Computed values

Molybdenum incorporated on the silicon sublattice in Ni3Si in Pm-3m (chemical potentials bounded by the elemental phases or spontaneous vacancy formation, competing compounds not considered) was studied in PBEsol on r2SCAN geometries (remark: not checked against measurements), where its solution energy of Mo under Ni-rich conditions, relative to bulk Mo equals -0.05 eV and its solution energy of Mo under Si-rich conditions, relative to bulk Mo equals 2.07 eV. Au on N's site in TaN in P-62m (rich limits set by the pure elements or spontaneous vacancies, ignoring other compounds) was studied in optB86b-vdW on r2SCAN geometries (remark: not checked against measurements; may not be converged with the cell's size), where its solution energy of Au under Ta-rich conditions, relative to bulk Au equals 6.73 eV and its solution energy of Au under N-rich conditions, relative to bulk Au equals 9.41 eV. Within DFT (r2SCAN), an extra Ga atom in hydrogenated amorphous silicon carbonitride (SiCN:H) with 21% H (charge 0, mean over cells' lowest sites) (remark: not checked against measurements; the glass is a bond-switching model; the guest binds to a flaw of the glass in some cells; the glass settled further in some cells) is found to have a solution energy relative to bulk Ga of 0.89 eV and a solution energy referenced to the isolated Ga atom of -1.95 eV. Within RPBE on r2SCAN geometries, scandium incorporated on the tantalum sublattice in Ta2N in P-31m (chemical potentials bounded by the elemental phases or spontaneous vacancy formation, competing compounds not considered) (remark: not checked against measurements) is found to have a solution energy of Sc under Ta-rich conditions, relative to bulk Sc of -0.77 eV and a solution energy of Sc under N-rich conditions, relative to bulk Sc of -1.95 eV. Be on N's site in Ta4N5 in I4/m (the lowest of the inequivalent sites, rich limits set by the pure elements or spontaneous vacancies, ignoring other compounds) was studied in DFT (r2SCAN) (remark: not checked against measurements), where its solution energy of Be under Ta-rich conditions, relative to bulk Be equals 1.03 eV and its solution energy of Be under N-rich conditions, relative to bulk Be equals 2.59 eV. One N atom captured by the Al monovacancy in Ni2Al3 in P-3m1 (lowest of the inequivalent Al sites, N coordinated by 4 Al, one Ni atom relocated from its own site to an Al site, vacancy formation included, N from NH3 releasing H2, removed Al referenced to the pure element) was studied in DFT (r2SCAN) (remark: not checked against measurements), where its energy of solution ΔE_sol (ZPE not included) equals 3.97 eV and its ZPE-corrected solution energy equals 3.55 eV. Within r2SCAN+rVV10 on rescaled r2SCAN geometries, O trapped at a vacancy of B in TaB2 in P6/mmm (O next to 1 B, including the vacancy's formation, O taken from O2 gas, removed B referred to the pure element) (remark: not checked against measurements; the real crystal is probably full of vacancies, unlike this ideal one) is found to have an energy of solution ΔE_sol (ZPE not included) of 0.28 eV and a ZPE-corrected solution energy (ZPE from r2SCAN) of 0.33 eV. Within PBEsol on r2SCAN geometries, antimony incorporated on the molybdenum sublattice in Mo3Si in Pm-3n (remark: not checked against measurements) is found to have a dissolution energy of Sb with elemental bulk Sb and Mo as reference states of 3.43 eV.